{"formula": "O vacancy near the interface of orthorhombic HfO2(100) on amorphous SiO2", "case": "interface 2, depth 2.1 Å into a-SiO2, 2 silicon neighbors", "xc": "HISS", "remark": "one site in one model; a metastable level in HSE06; not converged with the cell's size; the same calculation in HSE06 missed its lab check", "CTL (+2/+1) relative to the o-HfO2 VBM [eV]": 3.02}
{"formula": "O vacancy near the interface of orthorhombic HfO2(100) on amorphous Al2O3", "case": "site 0.1 Å inside orthorhombic HfO2, counted from interface 2, coordinated to 1 Al and 2 Hf", "xc": "HSE06 hybrid DFT", "remark": "one site in one model; includes a wider rearrangement of the stack; this method missed its lab check", "CTL (0/-2) relative to the o-HfO2 VBM [eV]": 5.44, "(0/-2) defect level below EC of o-HfO2 [eV]": 0.59, "trap energy ET − EV for the 0/-2 transition, with respect to the a-Al2O3 valence band [eV]": 4.95, "depth of the (0/-2) defect level below the conduction band edge of amorphous Al2O3 [eV]": 0.49}